First-principles data

reaction Al(C2H5)3Cl* + RuCl3* → Al(C2H5)2Cl* + Ru(C2H5)Cl3* on the Al-terminated RuAl(100) surface by RPBE//rev-vdW-DF2 (remark: this method puts whole depositions too far uphill; a pose with a barely broken bond is lower; a bond is so stretched that an adsorbate may be little more than its pieces) => reaction energy (each species adsorbed separately) -0.42 eV
decomposition of surface-bound CN to atomic C and N on the silicon-terminated (111) facet of NiSi2 by RPBE//rev-vdW-DF2 (remark: not checked against measurements) => reaction energy (each species adsorbed separately) 2.20 eV